Simulation summary

Q: What does PBEsol give for NbSi$_2$ (Cmcm) (ε$_{biax}$ = +2.4% in the (001) plane, all other strains zero) (remark: without LO-TO splitting)?
A: The highest Γ-point phonon frequency is 414 cm⁻¹.

Q: What does LDA give for Bi$_2$BrISe$_2$ (Pm) ([001] axis strained uniaxially by +1.6%)?
A: The lowest zone-center optical phonon frequency (negative if imaginary) is 40.18 cm⁻¹.

Task: estimate the B1WC result for CdHg$_3$Te$_8$Zn$_4$ (P3m1).
Answer: calculated band gap 0.78 eV

Task: estimate the r²SCAN+D3(BJ) result for BrCl$_2$Tl (Cm).
Answer: atomic volume 29.9 Å³ per atom